Calculated properties

formula, space group, system, method, remark, shortest Cu–neighbor distance in the first coordination shell [Å]
CuYOS, #25, at 20 gigapascals, DFT-PBEsol, doubtful, 1.996